Compound	Space group	Case	Theory	Remark	Result
monoclinic HgAgRbTe₂	C2/m, No. 12	-	r2SCAN+SOC	doubtful: it includes the strain energy of another functional's geometry	formation energy -0.5 eV/atom
(100)-oriented tetragonal Ta₂TiSi₂ surface	P4/mbm, No. 127	6.6 Å thick film	DFT (PBEsol)	-	work function 4.4 eV
τ-manganese aluminum	-	Ag incorporated on the Mn sublattice, 1 out of 16	DFT (PBEsol)	-	substitution energy 0.7 eV
Cr2B	-	(010) film, about 7 Å thick, with Fe for the outermost Cr	DFT (r2SCAN)	doubtful	magnetic moment 0.5 μB/atom
tetragonal Sn₃In₅	P4/mmm, No. 123	Si incorporated on the In sublattice (site 1 of 3), 1 out of 20	GAM	doubtful: it includes the strain energy of another functional's geometry	substitution energy 1.4 eV
Ba3FeRuZnO9	P3m1	-	DFT (r2SCAN)	not the ground state	density of states within about 0.4 eV of the Fermi level 0.276 states/eV per atom; spin polarisation near the Fermi level 91.98 %; largest spin moment on one atom 2.824 μB; energy of mixing from Ba3Ru2ZnO9 and Ba3Fe2ZnO9 in the P-3m1 structure -32.98 meV/atom
cadmoselite (cadmium(II) selenide)	-	Ti incorporated on the Cd sublattice, Ti doping level: 5.56%	PBEsol+DMFT	-	largest lasting moment of a d shell in the paramagnet 1.926 μB; largest instantaneous moment of a d shell 2.115 μB
NiZnGeO4	Cmcm	-	OFR2	not the ground state	largest spin moment on one atom 1.632 μB
tetragonal Ti₅ZrN₆	P4/mmm, No. 123	neutral N vacancy (site 2 of 4), 48-atom simulation cell	DFT (PBEsol)	-	density of states within about 0.4 eV of the Fermi level 0.417 states/eV per atom
Al5AsTe2Se2	Immm	-	DFT-LDA	-	density of states within about 0.4 eV of the Fermi level 0.335 states/eV per atom
(001)-oriented monoclinic CdNaRbO₂ surface	C2/c, No. 15	7.2 Å thick film	DFT-LDA	-	electron affinity 2.8 eV
cubic GaNaK₂H₆	Fm3̄m, No. 225	-	BLYP	doubtful: it includes the strain energy of another functional's geometry	energy of mixing from K3GaH6 and Na3GaH6 in the Fm-3m structure -63.17 meV/atom